- α-cristobalite SiO2(101) with 4.9 single silanols per nm², band of the antisymmetric C-H stretch of CH3 bonded to Al (8 modes per cell) at the reacting site after the step O-SiMe3* + Al2Me6 → O-Al2Me5* + SiMe4 (earlier: SiMe3(NMe2) binds at O-H and loses NMe2 as HNMe2), 1.6 nm² cell: r2SCAN+rVV10 (remark: such values missed their lab check in r2SCAN+rVV10; the product may have lower forms) harmonic wavenumber (intensity-weighted mean) 3073 cm-1, anharmonic wavenumber (Morse estimate) 2944 cm-1, harmonic wavenumber with D in place of H 2270 cm-1